DFT results

Within PBEsol, Cu3PAs (Pmm2) is found to have an a-axis lattice constant of 3.749 Å, a unit-cell parameter b of 3.875 Å, a c lattice constant of 5.468 Å, a crystal density of 6.200 g cm⁻³ and an average distance from each atom to its closest neighbor of 2.305 Å.
Within PW91, rhombohedral Li2O6TiW (R3) (at 3 GPa) is found to have a cell volume per atom of 10.5 Å³ per atom.
Within MACE-MPA-0 (machine-learned potential), SrCaRu2O6 (I-42m) (+3% biaxial strain in the (100) plane, other dimensions held) is found to have an energy relative to the unstrained structure of 24.14 meV/atom and a direction-averaged in-plane stress σip (positive for tension) of 9.868 GPa.
Within LDA, tetragonal CaCdHg6S8 (P-42m) (remark: doubtful: the gap is so narrow that the bands may be crossed or inverted) is found to have a theoretical band gap of 0.12 eV.